First-principles data

According to r2SCAN+rVV10, Se substituting for Ta in Ba3SrTa2O9 in P-3m1 (1 in 4) has a net spin moment of the cell of 1 μB and a largest spin moment on one atom of 0.172 μB. According to DFT-r2SCAN, the (11-20) surface of Sc4PtCu2Al in R-3m (9.2 Å film) has a calculated band gap of 0.00 eV. At the DFT-r2SCAN level, the (110) surface of PtAu₃ in No. 123 (4.1 Å thick layer) shows a density of states within about 0.2 eV of the Fermi level of 0.625 states/eV per atom. At the DFT-PBEsol level, C substituting for N in Zr3GaN in Cmcm (1 in 6) shows a substitution energy of 2.11 eV. At the DFT-HSE06 level, a neutral gallium vacancy defect (VGa) (site 1 of 4) in In₄Ga₄As₇Sb in No. 6 (supercell of 32 atoms) shows a calculated gap between filled and empty levels of 0.000 eV. At the DFT-r2SCAN level, the (100) surface of α-Sr₂VO₄ in No. 139 (3.8 Å thick layer) shows a magnetic moment of 0.14 μB per atom. At the DFT-HSE06 level, a germanium substitutional on silicon (GeSi) (next to 3 Fe) in Zr₃FeSi₃ in No. 12 (1 of 18 replaced) (remark: doubtful: it includes the strain energy of another functional's geometry) shows a substitution energy of 0.65 eV. According to GFN1-xTB (tight binding), a phosphorus substitutional on silicon (PSi) in Ge₇Si in No. 1 (1 of 4 replaced) has a calculated gap between filled and empty levels of 0.000 eV. At the DFT-r2SCAN level, the neutral indium self-interstitial (Inᵢ) in In₅NP₂As₂ in No. 8 (supercell of 30 atoms) shows a largest shift of a host atom of 3.026 Å. At the MACE-MPA-0 (machine-learned potential) level, Ca₃Mg₂Ga₄ in No. 12 shows a lowest optical phonon at the zone centre (negative if imaginary) of 54.25 cm⁻¹. At the DFT-HSE06 level, a neutral Nb-on-Zr antisite in ZrNbGa in P4/nmm (24-atom cell, from the pure elements) (remark: doubtful: it includes the strain energy of another functional's geometry) shows a formation energy of 0.68 eV. At the DFT-r2SCAN level, N substituting for O (site 4 of 4) in SrPbHf2O6 in Amm2 (1 in 18) shows a net spin moment of the cell of 1 μB and a largest spin moment on one atom of 0.674 μB.